DFT results

formula	symmetry	system	method	remark	result
reactant complex of the gas-phase protolysis Sc(acac)3 + CH3OH → Sc(CH3O)(acac)2 + Hacac	-	singlet; Hacac: acetylacetone (enol), acac: acetylacetonate	ωB97M-V//ωB97X-D3(BJ)	not checked against measurements	enthalpy at 298 K with respect to the infinitely separated reactants -37.1 kJ/mol
InAlP2	P-4m2	interstitial B	DD-RSH-CAM	-	shortest B–P bond length, q = +3 1.95 Å; shortest B–P bond length, q = +1 1.88 Å; shortest B–P bond length, q = 0 1.89 Å; shortest B–P bond length, q = -1 1.94 Å; shortest B–P bond length, q = -2 1.84 Å
the reaction chd* → cyclo[CH2CHCHCHCHCH]* + H* on Ru(0001) precovered with 1.3 dmbd per nm²	-	1.59 nm² cell, chd: 1,3-cyclohexadiene, dmbd: 2,3-dimethylbutadiene	r²SCAN+rVV10//rev-vdW-DF2	the same calculation in rev-vdW-DF2 missed its lab check on clean surfaces' barriers; the clean surface's cell may differ in width	transition-state destabilization relative to the clean surface, both energies referenced to the gas (positive = less stable) 0.38 eV
porous organosilicate glass (SiCOH) with two methyl groups to three Si (modelled as Si27C18O45H54)	-	reaction Si-CH3 + CH3OH → Si-OCH3 + CH4 of one molecule with one Si-CH3 bond, at one 1.84 Å bond picked for a low transition state, with the attacked Si bonded to 3 O and 1 C, and the leaving C to 3 H and 1 Si at angles of 111°, 111° and 112° to the bond, at the transition state	r²SCAN+rVV10	the glass is a bond-switching model	Bader effective charge of the Si being attacked 3.20 e; QTAIM charge of the leaving C atom -0.57 e; Bader charge of the molecule-derived O -1.34 e; net Bader charge on the transferring H 0.57 e
hexagonal lanthanum sesquioxide	-	C_O, net spin 0 μB at charge +4 and 1 μB at charge +3, in a metastable form at charge +4	DD-r²SCAN	one charge is never the lowest (negative U); such values missed their lab check	relaxation energy in charge state +4, from the equilibrium geometry of charge state +3 1.38 eV; Huang–Rhys factor in charge state +4, starting from the geometry of charge state +3 41; effective vibrational energy ħΩ of the charge +4 state along the +4/+3 configuration coordinate 30 meV; relaxation energy in charge state +3, from the equilibrium geometry of charge state +4 1.32 eV; Huang–Rhys factor in charge state +3, starting from the geometry of charge state +4 42; effective vibrational energy ħΩ of the charge +3 state along the +4/+3 configuration coordinate 27 meV
the gas-phase abstraction SiH(N(CH3)2)3 + O → SiH(N(CH2)(CH3))(N(CH3)2)2 + OH	-	-	r²SCAN-D4//ωB97X-D3(BJ)	the same calculation in ωB97M-V missed its lab check on activation energies	enthalpy of activation at 298 K (triplet pathway, from separated reactants) -41.1 kJ/mol
Cl_1 on Pd(100)	-	-	DFT (PBEsol)	-	closest Pd separation at the diffusion saddle point (lowest-barrier hop) 2.32 Å; h_TS of the easiest hop (zero at the clean surface's outermost atom) 1.89 Å; Bader charge at the saddle point of the lowest-barrier hop -0.36 e; magnitude of the adatom's Hirshfeld magnetic moment (spin only) at the easiest hop's transition state 0.00 μ_B
osmium monosilicide (OsSi)	Pm-3m, No. 221	freestanding 2.91 nm thick membrane with (110) surface orientation, made, 14 atomic layers	PBEsol on rescaled r²SCAN geometries	not checked against measurements	E − E_bulk per atom at 0 K 0.113 eV/atom; excess energy normalized by the nominal surface area at 0 K 2.07 J m-2